Compound; Symmetry; Theory; Result
Li3AlBi2; Ibam; r2SCAN meta-GGA; "calculated lowest direct bandgap 0.65 eV; calculated band gap including spin-orbit coupling 0.00 eV"
La2Ni4GaSi; P-3m1; r2SCAN meta-GGA; "first-neighbor distance r(Ni–Si) 2.39 angstrom; first-neighbor distance r(Ni–Ga) 2.40 angstrom; first-neighbor distance r(La–Ni) 2.87 angstrom"
BiRhSe; P213; r2SCAN meta-GGA; "4p orbital population per Se atom (occupied states) 4.4; barycentre of the filled part of the Se 4p band referenced to the valence band edge Ev -3.67 eV"
triclinic Rb2CuCr4O14·2H2O; P-1; r2SCAN meta-GGA; E_form -1.63 eV/atom
monoclinic BaB4O6F2; Cc; r2SCAN meta-GGA; "shear modulus G 20.0 GPa; elastic modulus 50.9 GPa; ν 0.27; theoretical density 2.71 g/cm^3; bulk modulus (K) 25.4 GPa; universal elastic anisotropy index 16"
trigonal CrAlCu2O4; P-3m1; r2SCAN+U; "elastic stiffness constant C11 266 GPa; elastic stiffness constant C12 81.5 GPa; elastic stiffness constant C13 118 GPa; elastic stiffness constant C33 550 GPa; elastic stiffness constant C44 37.1 GPa; elastic stiffness constant C14 4.1 GPa"
tetragonal Ga2InRuBa; P4/mmm; r2SCAN meta-GGA; bulk modulus K 76 GPa
2H-NbS2; -; r2SCAN+rVV10; "interband contribution to ε2 at 0.5 eV 3.6; interband contribution to ε2 at 0.75 eV 9.3; interband contribution to ε2 at 1 eV 10; interband contribution to ε2 at 1.25 eV 8.9; interband contribution to ε2 at 1.5 eV 8.6; interband contribution to ε2 at 2 eV 4.5"
La2IrAgAl; P21/m; r2SCAN meta-GGA; "interband contribution to ε2 at 0.5 eV 79; interband contribution to ε2 at 0.75 eV 59; interband contribution to ε2 at 1 eV 37; interband contribution to ε2 at 1.25 eV 26; interband contribution to ε2 at 1.5 eV 22; interband contribution to ε2 at 2 eV 16"
LaMn2C3; Cmcm; r2SCAN meta-GGA; density of states at the Fermi level 0.25 per eV per atom
Cs2SrCeSe4; P2/m; r2SCAN+rVV10; me* along b 9.9 mₑ
monoclinic Ga4Pt2Ti3; C2/m; r2SCAN meta-GGA; calculated band gap including spin-orbit coupling 0.00 eV